DFT results

r²SCAN predicts that Rb2Se2O7 (space group C2/c) has a ratio of bulk modulus to shear modulus of 2.14, a longitudinal wave speed cL of 3.14 km/s, a transverse wave speed cT of 1.69 km/s, a mean sound speed of 1.88 km/s, a θ_Debye of 213 K and a minimum phonon thermal conductivity of 0.52 W/m·K.
r²SCAN predicts that TaCo2Ir (space group P4/mmm) (remark: metallic, and in good metals electrons carry most of the heat) has a ratio of bulk modulus to shear modulus of 1.99, a longitudinal wave speed cL of 5.27 km/s, a transverse wave speed cT of 2.89 km/s, a mean sound speed of 3.22 km/s, a θ_Debye of 408 K and a minimum phonon thermal conductivity of 1.1 W/m·K.
r²SCAN gives CrRh3As4 (space group Pm) (remark: metallic, and in good metals electrons carry most of the heat) a ratio of bulk modulus to shear modulus of 2.17, a longitudinal wave speed cL of 5.12 km/s, a transverse wave speed cT of 2.73 km/s, a mean sound speed of 3.05 km/s, a θ_Debye of 364 K and a minimum phonon thermal conductivity of 0.94 W/m·K.
r²SCAN gives MnFeS3 (space group P2_1/m) a ratio of bulk modulus to shear modulus of 1.82, a longitudinal wave speed cL of 4.93 km/s, a transverse wave speed cT of 2.78 km/s, a mean sound speed of 3.09 km/s, a θ_Debye of 357 K and a minimum phonon thermal conductivity of 0.88 W/m·K.
r²SCAN predicts that BaMgGa2Sn2 (space group P-3m1) (remark: metallic, and in good metals electrons carry most of the heat) has a ratio of bulk modulus to shear modulus of 1.89, a longitudinal wave speed cL of 3.51 km/s, a transverse wave speed cT of 1.95 km/s, a mean sound speed of 2.17 km/s, a θ_Debye of 216 K and a minimum phonon thermal conductivity of 0.46 W/m·K.
r²SCAN gives Mn2ZnN (space group C2/m) (remark: metallic, and in good metals electrons carry most of the heat) a ratio of bulk modulus to shear modulus of 1.28, a longitudinal wave speed cL of 5.62 km/s, a transverse wave speed cT of 3.48 km/s, a mean sound speed of 3.83 km/s, a θ_Debye of 500 K and a minimum phonon thermal conductivity of 1.3 W/m·K.
r²SCAN gives Au2Ga2Al (space group P63/mmc) (remark: metallic, and in good metals electrons carry most of the heat) a ratio of bulk modulus to shear modulus of 3.79, a longitudinal wave speed cL of 3.76 km/s, a transverse wave speed cT of 1.66 km/s, a mean sound speed of 1.88 km/s, a θ_Debye of 211 K and a minimum phonon thermal conductivity of 0.56 W/m·K.
r²SCAN+rVV10 gives TiTeSe (space group P21/m) (remark: metallic, and in good metals electrons carry most of the heat) a ratio of bulk modulus to shear modulus of 1.48, a longitudinal wave speed cL of 3.14 km/s, a transverse wave speed cT of 1.87 km/s, a mean sound speed of 2.07 km/s, a θ_Debye of 210 K and a minimum phonon thermal conductivity of 0.45 W/m·K.
r²SCAN predicts that Fe2Rh3Al (space group Cmmm) (remark: metallic, and in good metals electrons carry most of the heat) has a ratio of bulk modulus to shear modulus of 2.15, a longitudinal wave speed cL of 6.10 km/s, a transverse wave speed cT of 3.27 km/s, a mean sound speed of 3.65 km/s, a θ_Debye of 459 K and a minimum phonon thermal conductivity of 1.3 W/m·K.
r²SCAN predicts that CaWO4 (space group I41/a) has a ratio of bulk modulus to shear modulus of 2.20, a longitudinal wave speed cL of 4.71 km/s, a transverse wave speed cT of 2.50 km/s, a mean sound speed of 2.80 km/s, a θ_Debye of 354 K and a minimum phonon thermal conductivity of 0.98 W/m·K. In the lab, it shows a longitudinal speed of sound of 4.553 km/s (tetragonal, 295 K, Hill average of measured adiabatic single-crystal elastic constants), a transverse speed of sound of 2.465 km/s (tetragonal, 295 K, Hill average of single-crystal elastic constants) and a Debye temperature of 349.5 K (tetragonal, 293 K, from elastic constants, Hill average of single-crystal elastic constants).
r²SCAN gives LiB (space group P6_3/mmc) (remark: metallic, and in good metals electrons carry most of the heat) a ratio of bulk modulus to shear modulus of 2.05, a longitudinal wave speed cL of 9.33 km/s, a transverse wave speed cT of 5.07 km/s, a mean sound speed of 5.66 km/s, a θ_Debye of 761 K and a minimum phonon thermal conductivity of 2.2 W/m·K.
r²SCAN+U predicts that Fe6OF11 (space group Amm2) has a ratio of bulk modulus to shear modulus of 3.33, a longitudinal wave speed cL of 6.11 km/s, a transverse wave speed cT of 2.83 km/s, a mean sound speed of 3.19 km/s, a θ_Debye of 415 K and a minimum phonon thermal conductivity of 1.3 W/m·K.
r²SCAN predicts that Ca2CuIrO6 (space group C2/m) has a ratio of bulk modulus to shear modulus of 3.19, a longitudinal wave speed cL of 5.07 km/s, a transverse wave speed cT of 2.38 km/s, a mean sound speed of 2.68 km/s, a θ_Debye of 350 K and a minimum phonon thermal conductivity of 1.1 W/m·K.
r²SCAN predicts that Mg3Ir4Sn (space group Pmmm) (remark: metallic, and in good metals electrons carry most of the heat) has a ratio of bulk modulus to shear modulus of 1.84, a longitudinal wave speed cL of 4.80 km/s, a transverse wave speed cT of 2.70 km/s, a mean sound speed of 3.00 km/s, a θ_Debye of 360 K and a minimum phonon thermal conductivity of 0.92 W/m·K.
r²SCAN+rVV10 predicts that Mg2In2SeS4 (space group P-3m1) has a ratio of bulk modulus to shear modulus of 2.11, a longitudinal wave speed cL of 4.23 km/s, a transverse wave speed cT of 2.28 km/s, a mean sound speed of 2.54 km/s, a θ_Debye of 266 K and a minimum phonon thermal conductivity of 0.61 W/m·K.
r²SCAN+rVV10 gives KMnP (space group P4/nmm) a ratio of bulk modulus to shear modulus of 1.45, a longitudinal wave speed cL of 4.63 km/s, a transverse wave speed cT of 2.78 km/s, a mean sound speed of 3.07 km/s, a θ_Debye of 325 K and a minimum phonon thermal conductivity of 0.72 W/m·K.